Computed values

Compound	Symmetry	System	Functional	Remark	Result	expt.
SiS2	P42/nmc, No. 137	-	a fit to the RPA's screening (on r²SCAN's bands)	-	inverse range of the screening 1.29 Å⁻¹	-
Be2C	Fm-3m, No. 225	-	r²SCAN+rVV10	-	density 2.48 g/cm³; energy above competing phases -297 meV/atom; cohesive energy 5.46 eV/atom	density 2.42 g/cm³, cohesive energy 5.12 eV per atom (cubic, atomization energy from thermochemical data at 298 K)
Ca4Ga7AlO16	Pm, No. 6	-	r²SCAN	-	volume 11.2 Å³ per atom	-
Y4Fe2O9	P21/c	(001) surface	r²SCAN	may be polar	surface energy 1.21 J/m²	-
Ni3ZnC	Pm-3m, No. 221	(100) surface plane	r²SCAN	-	adsorption energy of whole H2 in r2SCAN -0.68 eV	-
Cu7O8	C2/m, No. 12	-	r²SCAN+U+rVV10	-	largest atomic moment 0.62 μB; magnetisation 0.00 T; size of the spin polarisation at Fermi level 0.00 %; lead of parallel spins over the best other order -28 meV per magnetic atom	-
Ta6Au5C4	R-3m, No. 166	(0001) surface plane	r²SCAN	-	adsorption energy of whole H2O in r2SCAN -0.23 eV	-
Sr2HfGeO6	I4/m, No. 87	-	r²SCAN, without spin-orbit coupling, over all directions	-	electron effective mass 0.50 electron masses	-
baddeleyite-type TiO2	P21/c, No. 14	-	r²SCAN	-	electronic permittivity by r2SCAN 6.89	TiO2 (rutile, P42/mnm): electronic permittivity 7
Sc5Ti4Pt18	F-43m, No. 216	-	r²SCAN	-	volume 16.0 Å³ per atom	-
LiPt2Al	P4/mmm	-	r²SCAN	-	volume 13.4 Å³ per atom	-
Zn2FeRu(P2O7)2	P-1	-	r²SCAN+rVV10	-	density 4.37 g/cm³; energy above competing phases 74 meV/atom; cohesive energy 5.17 eV/atom	-
MgThO3	Pnma	-	r²SCAN	-	shear modulus 84 GPa; Young's modulus 213 GPa	-
BaLa5Sb2Te4	P4/mmm, No. 123	-	r²SCAN+rVV10	-	magnetic moment 0.00 μB per atom	-
BaWS4	Pnma	(101) surface	r²SCAN+rVV10	perhaps lowered by a distortion	surface energy 0.37 J/m²	-
MgBe3Te4	P63mc, No. 186	-	a search for surface states (r²SCAN+rVV10)	may differ on a face or cut of like energy	calculated part of the gap that surface states fill 0.26 eV; calculated reach of filled surface states into the gap 0.00 eV; calculated reach of empty surface states into the gap 0.26 eV	-
Cu4O4N	P-1, No. 2	-	r²SCAN+U+rVV10	-	largest atomic moment 0.64 μB; magnetisation 0.00 T; lead of parallel spins over the best other order -43 meV per magnetic atom	-
Hf2TaSi2	P4/mbm	-	r²SCAN	-	shear modulus 122 GPa; Young's modulus 298 GPa	-
SrCoGa6	P4/mmm, No. 123	(111) surface plane, NSP calculation	r²SCAN	-	work function 3.10 eV	-
Cd2TaN3	Cmc21, No. 36	-	derived from HSE06, and from the study of doping limits (r²SCAN, against HSE06's band edges)	-	span between the two doping limits 1.69 eV	-
Ca2AlTaO6	R-3	(02-21) surface	r²SCAN	-	surface energy 1.51 J/m²	-
In2GeTe6	C2/c, No. 15	(22-1) surface plane	r²SCAN+rVV10	perhaps lowered by a distortion	surface energy 0.24 J/m²	-
Na3Ba4AgTe3SeF4	Cm, No. 8	(101) surface plane	r²SCAN+rVV10	-	surface energy 0.47 J/m²	-
Mg4ZrN4	P-1, No. 2	-	derived from a search for surface states (r²SCAN)	-	share of the crystal's semilocal gap that the face keeps 86 %	-